Simulation summary

At the r²SCAN level, Ca₂BeN₂ [C2/m, no. 12] shows a calculated band gap of 1.73 eV.